CH₃CH₂OH* decomposition to CH₃CH₂O* and H* on the (111) face of rhodium carrying 1.9 acetylacetonate groups per square nanometer (1.57 nm² cell, acac: acetylacetonate) was studied in harmonic transition-state theory on r2SCAN+rVV10//rev-vdW-DF2 (remark: the same calculation in rev-vdW-DF2 missed its lab check on clean surfaces' barriers; the barrier may be too high, as the path starts above the reactants' lowest state; any barrier to entering the layer is left out; the slab's lower magnetic state isn't used), where its log10 of the reaction probability per collision from the gas (300 °C, if the layer doesn't block it) equals -2.1.
the reaction CH3CH2OH* → CH3CHOH* + H* on Ru(0001) precovered with 2.9 CH2CHCH2 per nm² (1.02 nm² cell) was studied in harmonic transition-state theory on optB88-vdW//rev-vdW-DF2 (remark: the same calculation in rev-vdW-DF2 missed its lab check on clean surfaces' barriers; any barrier to entering the layer is left out), where its log10 of the reaction probability per collision from the gas (300 °C, if the layer doesn't block it) equals -5.7.
MoF₆* → MoF₅* + F* on Mo(110) precovered with 10.7 CO/nm² (cell cross-section 1.12 nm^2) was studied in harmonic transition-state theory on optB88-vdW//rev-vdW-DF2 (remark: the same calculation in rev-vdW-DF2 missed its lab check on clean surfaces' barriers; any barrier to entering the layer is left out; may be too fast, as any rise to the separated fragments isn't counted), where its log10 of the reaction probability per collision from the gas (300 °C, if the layer doesn't block it) equals -3.8.
the reaction SiCl2* → SiCl* + Cl* on Co/Si-terminated CoSi(100) precovered with 10.2 O per nm² (1.17 nm² cell) was studied in harmonic transition-state theory on RPBE//rev-vdW-DF2 (remark: the saddle has no imaginary mode on a rigid slab; the surface itself rearranges; counts from the reactant's rearranged layer; may include a further rebuilding of the surface; any barrier to entering the layer is left out), where its log10 of the reaction probability per collision from the gas (300 °C, if the layer doesn't block it) equals 0.0.
the reaction Cu(hfac)(cod)* → Cu(cyclo[CH2CH2CHCHCH2CHCHCH])(hfac)* + H* on Al-terminated θ-CuAl2(001) precovered with 15.9 Al per nm² (1.83 nm² cell, cod: 1,5-cyclooctadiene, hfac: hexafluoroacetylacetonate) was studied in harmonic transition-state theory on RPBE//rev-vdW-DF2 (remark: may be too fast, as any rise to the separated fragments isn't counted), where its log10 of the reaction probability per collision from the gas (300 °C) equals -12.8.
the reaction Ti(N(CH3)2)3(Cp)* → Ti(N(CH3)2)3* + (Cp)* on Si-terminated C54-TiSi2(111) precovered with 8.8 Cl per nm² (cell cross-section 1.82 nm^2) was studied in harmonic transition-state theory on r2SCAN+rVV10//rev-vdW-DF2 (remark: the same calculation in rev-vdW-DF2 missed its lab check on clean surfaces' barriers; the surface itself rearranges; counts from the reactant's rearranged layer; may include a further rebuilding of the surface; a lower path may have been missed; may be too fast, as any rise to the separated fragments isn't counted), where its log10 of the reaction probability per collision from the gas (300 °C, if the layer doesn't block it) equals -13.7.
the reaction SiH3OC(CH3)(CHC(CH3)(O))* → acac* + SiH3* on Ir(100) (acac: acetylacetonate) was studied in harmonic transition-state theory on rev-vdW-DF2 (remark: this method missed its lab check on barriers; the path may rise further; it probably has a faster way to split; only an estimate, as no saddle converged; a reactant or product has no intact minimum; further bonds break past the saddle), where its log10 of the reaction probability per collision from the gas (300 °C) equals 0.0.
Within harmonic transition-state theory on r2SCAN+rVV10//rev-vdW-DF2, the reaction HCl* → Cl* + H* on Al-terminated γ-TiAl(110) precovered with 11.0 Cl per nm² (cell cross-section 1.37 nm^2) (remark: the same calculation in rev-vdW-DF2 missed its lab check on clean surfaces' barriers; the layer has a lower arrangement that the search missed; the surface itself rearranges; counts from the reactant's rearranged layer; the top may be too high, as its layer is in a higher form than the reactant's; may include a further rebuilding of the surface; the layer is metastable; the slab's lower magnetic state isn't used) is found to have a log10 of the reaction probability per collision from the gas (300 °C, if the layer doesn't block it) of -20.3.
Within harmonic transition-state theory on rev-vdW-DF2, RuF₅* → RuF₄* + F* on the Al-terminated RuAl(100) surface with 2.8 CH₃CH(CH₂)CH₃/nm² preadsorbed (cell cross-section 1.07 nm^2) (remark: this method missed its lab check on clean surfaces' barriers; any barrier to entering the layer is left out; may be too fast, as any rise to the separated fragments isn't counted) is found to have a log10 of the reaction probability per collision from the gas (300 °C, if the layer doesn't block it) of 0.0.
the reaction Al(CH3)2Cl* → Al(CH3)Cl* + CH3* on Al/Sc-terminated Al3Sc(111) precovered with 16.4 Al per nm² (1.16 nm² cell) was studied in harmonic transition-state theory on r2SCAN+rVV10//rev-vdW-DF2 (remark: the same calculation in rev-vdW-DF2 missed its lab check on clean surfaces' barriers; the saddle has no imaginary mode on a rigid slab; the surface itself rearranges; may be too fast, as any rise to the separated fragments isn't counted), where its log10 of the reaction probability per collision from the gas (300 °C) equals 0.0.
the transfer of one hydrogen atom from Si₃H₈* to the surface, leaving SiH₃SiH₂SiH₂*, on NiSi(111) (Ni/Si-terminated, 2.6 preadsorbed PF₃/nm²) (cell cross-section 1.16 nm^2) was studied in harmonic transition-state theory on RPBE//rev-vdW-DF2 (remark: any barrier to entering the layer is left out), where its log10 of the reaction probability per collision from the gas (300 °C, if the layer doesn't block it) equals -14.8.
the reaction AlCl3* → AlCl2* + Cl* on Al-terminated Al3Ti(110) precovered with 17.9 Ti per nm² (1.4 nm² cell) was studied in harmonic transition-state theory on r2SCAN+rVV10//rev-vdW-DF2 (remark: the same calculation in rev-vdW-DF2 missed its lab check on clean surfaces' barriers; the surface itself rearranges; the program warned about an electronic state; may be too fast, as any rise to the separated fragments isn't counted), where its log10 of the reaction probability per collision from the gas (300 °C) equals 0.0.
Within harmonic transition-state theory on optB88-vdW//rev-vdW-DF2, the reaction SiHCl3* → SiHCl2* + Cl* on Si-terminated tetragonal MoSi2(112) precovered with 5.6 I per nm² (1.24 nm² cell) (remark: the same calculation in rev-vdW-DF2 missed its lab check on clean surfaces' barriers; the barrier may be too high, as the path starts above the reactants' lowest state; the surface itself rearranges; the layer rearranges into a higher form than its reference, and a lower one may exist; the search may have missed a lower arrangement of the layer) is found to have a log10 of the reaction probability per collision from the gas (300 °C, if the layer doesn't block it) of -15.5.
Within harmonic transition-state theory on r2SCAN+rVV10//rev-vdW-DF2, SiH₃N(CH₃)₂* → SiH₂N(CH₃)₂* + H* on the Si-terminated CoSi₂(111) surface with 1.8 PF₃/nm² preadsorbed (cell cross-section 1.12 nm^2) (remark: the same calculation in rev-vdW-DF2 missed its lab check on clean surfaces' barriers; any barrier to entering the layer is left out; may be too fast, as any rise to the separated fragments isn't counted) is found to have a log10 of the reaction probability per collision from the gas (300 °C, if the layer doesn't block it) of -0.9.
Within harmonic transition-state theory on rev-vdW-DF2, the reaction SiH₃N(CH₃)₂* → SiH₂N(CH₃)₂* + H* on Ni-terminated δ-Ni₂Si(100) (axes b < a < c) precovered with 5.7 CO per nm² (cell cross-section 1.05 nm^2) (remark: this method missed its lab check on clean surfaces' barriers; the layer rearranges into a higher form than its reference, and a lower one may exist; may be too fast, as any rise to the separated fragments isn't counted) is found to have a log10 of the reaction probability per collision from the gas (300 °C, if the layer doesn't block it) of 0.0.
Within harmonic transition-state theory on rev-vdW-DF2, the reaction Co(CO)₃(NO)* → Co(CO)₃* + NO* on Al/Co-terminated CoAl(110) precovered with 4.4 CH₃ per nm² (cell cross-section 0.91 nm^2) (remark: this method missed its lab check on clean surfaces' barriers; the barrier may be too high, as the path starts above the reactants' lowest state; the saddle has no imaginary mode on a rigid slab; the layer rearranges into a higher form than its reference, and a lower one may exist; may be too fast, as any rise to the separated fragments isn't counted) is found to have a log10 of the reaction probability per collision from the gas (300 °C, if the layer doesn't block it) of 0.0.
the reaction MoO2Br2* → MoO2Br* + Br* on Si-terminated Mo3Si(110) precovered with 7.4 CH3 per nm² (1.35 nm² cell) was studied in harmonic transition-state theory on optB88-vdW//rev-vdW-DF2 (remark: the same calculation in rev-vdW-DF2 missed its lab check on clean surfaces' barriers; the layer has a lower arrangement that the search missed; the surface itself rearranges; the layer rearranges into a higher form than its reference, and a lower one may exist; may be too fast, as any rise to the separated fragments isn't counted), where its log10 of the reaction probability per collision from the gas (300 °C, if the layer doesn't block it) equals -9.4.
Within harmonic transition-state theory on RPBE//rev-vdW-DF2, the reaction AlH3(N(CH3)3)* → AlH3* + N(CH3)3* on Al/Ni-terminated NiAl(110) precovered with 3.7 (Cp) per nm² (cell cross-section 1.64 nm^2) (remark: only an estimate, as no saddle converged; may be too fast, as any rise to the separated fragments isn't counted) is found to have a log10 of the reaction probability per collision from the gas (300 °C, if the layer doesn't block it) of -7.7.
SiHCl₃* → SiCl₃* + H* on the Si-terminated NiSi₂(111) surface with 1.7 PF₃/nm² preadsorbed (cell cross-section 1.15 nm^2) was studied in harmonic transition-state theory on RPBE//rev-vdW-DF2 (remark: may be too fast, as any rise to the separated fragments isn't counted), where its log10 of the reaction probability per collision from the gas (300 °C, if the layer doesn't block it) equals -10.7.
Within harmonic transition-state theory on RPBE//rev-vdW-DF2, the reaction Al(CH3)2Cl* → Al(CH3)Cl* + CH3* on Al-terminated Al3Ta(110) precovered with 17.9 Ta per nm² (1.4 nm² cell) (remark: no saddle, as the path falls straight to the products; may be too fast, as any rise to the separated fragments isn't counted; further bonds break past the saddle) is found to have a log10 of the reaction probability per collision from the gas (300 °C) of 0.0.
Within harmonic transition-state theory on RPBE//rev-vdW-DF2, SiH₂Cl₂* → SiH₂Cl* + Cl* on I-precovered, Si-terminated TaSi₂(101̄2) (6.5 I/nm²) (cell cross-section 1.53 nm^2) (remark: the layer rearranges into a higher form than its reference, and a lower one may exist; the search may have missed a lower arrangement of the layer) is found to have a log10 of the reaction probability per collision from the gas (300 °C, if the layer doesn't block it) of -32.6.